Computed values

HISS predicts that a Si vacancy near the SiO₂/4H-SiC interface, with SiO₂ on both polar faces (3.8 Å into the 4H-SiC from interface 2, the C face, (000-1), of 4H-SiC against SiO2, at a site bonded to 4 C) (remark: one site in one model; one charge is only metastable; the same calculation in HSE06 missed its lab check) has a transition level above valence band of 4H-SiC (-3/-4) of 3.94 eV.